crystal; system; method; remark; result
AlH2I adsorbed on Al-terminated D023-ZrAl3(110); -; rev-vdW-DF2; -; "ΔE_ZPE upon adsorption 0.05 eV; Bader charge on the adsorbate (net) -1.19 e; work function change upon adsorption at one adsorbate per 1.47 nm² 0.28 eV; largest harmonic frequency of the adsorbed species 1252 cm⁻¹"
CH3C(CH3)NH adsorbed on Al-terminated Ni2Al3(10-11); -; rev-vdW-DF2; -; "ΔE_ZPE upon adsorption 0.02 eV; Bader charge on the adsorbate (net) -1.56 e; work function change upon adsorption at one adsorbate per 1.21 nm² -0.22 eV; largest harmonic frequency of the adsorbed species 3253 cm⁻¹"
cyclo[CH(SiCl3)CHCHCHCH] on Si/Ti-terminated (131)-oriented TiSi2 (C54 structure type, axes chosen so that a < b < c); -; rev-vdW-DF2; some starts fell apart, so it may be short-lived; "ΔE_ZPE upon adsorption -0.02 eV; Bader charge on the adsorbate (net) -0.98 e; work function change upon adsorption at one adsorbate per 1.11 nm² -0.21 eV; largest harmonic frequency of the adsorbed species 3138 cm⁻¹"
Al(N(CH3)2)2(iPr-amd) adsorbed on Al/Cu-terminated η2-CuAl(001) (axes b < c < a); iPr-amd: N,N'-diisopropylacetamidinate; rev-vdW-DF2; -; "ΔE_ZPE upon adsorption 0.09 eV; Bader charge on the adsorbate (net) -0.40 e; work function change upon adsorption at one adsorbate per 1.48 nm² -1.37 eV; largest harmonic frequency of the adsorbed species 3083 cm⁻¹"
BHF2 on the (111) surface of platinum; -; rev-vdW-DF2; some starts fell apart, so it may be short-lived; "ΔE_ZPE upon adsorption 0.02 eV; Bader charge on the adsorbate (net) -0.02 e; work function change upon adsorption at one adsorbate per 1.29 nm² -0.22 eV; largest harmonic frequency of the adsorbed species 2625 cm⁻¹"
RhCl3 adsorbed on Rh(100); -; rev-vdW-DF2; "a pose with a barely broken bond is lower; some starts fell apart, so it may be short-lived"; "ΔE_ZPE upon adsorption 0.04 eV; Bader charge on the adsorbate (net) -0.62 e; work function change upon adsorption at one adsorbate per 1.16 nm² 0.64 eV; largest harmonic frequency of the adsorbed species 348 cm⁻¹"
cyclo[CH2CH2CH2CH2CH2] adsorbed on Sc/Si-terminated ScSi(010) (axes c < a < b); -; rev-vdW-DF2; -; "ΔE_ZPE upon adsorption 0.01 eV; Bader charge on the adsorbate (net) -0.15 e; work function change upon adsorption at one adsorbate per 1.16 nm² -0.35 eV; largest harmonic frequency of the adsorbed species 3000 cm⁻¹"
H2O on the Si/Ti-terminated (0001) surface of Ti5Si3; -; rev-vdW-DF2; the program warned about an electronic state; "ΔE_ZPE upon adsorption 0.08 eV; Bader charge on the adsorbate (net) 0.00 e; work function change upon adsorption at one adsorbate per 1.44 nm² -0.42 eV; largest harmonic frequency of the adsorbed species 3665 cm⁻¹"
HiPr-amd adsorbed on Al-terminated NiAl(100); HiPr-amd: N,N'-diisopropylacetamidine; rev-vdW-DF2; -; "ΔE_ZPE upon adsorption 0.03 eV; Bader charge on the adsorbate (net) -1.74 e; work function change upon adsorption at one adsorbate per 1.49 nm² -0.95 eV; largest harmonic frequency of the adsorbed species 3271 cm⁻¹"
CH3NH2 adsorbed on Al/Cu-terminated θ-CuAl2(101); -; rev-vdW-DF2; -; "ΔE_ZPE upon adsorption 0.07 eV; Bader charge on the adsorbate (net) -0.09 e; work function change upon adsorption at one adsorbate per 1.41 nm² -0.70 eV; largest harmonic frequency of the adsorbed species 3330 cm⁻¹"
Hf(CH3)2Cp2 adsorbed on Si-terminated HfSi(210) (axes b < c < a); -; rev-vdW-DF2; -; "ΔE_ZPE upon adsorption 0.02 eV; Bader charge on the adsorbate (net) -0.06 e; work function change upon adsorption at one adsorbate per 2.14 nm² -0.88 eV; largest harmonic frequency of the adsorbed species 3152 cm⁻¹"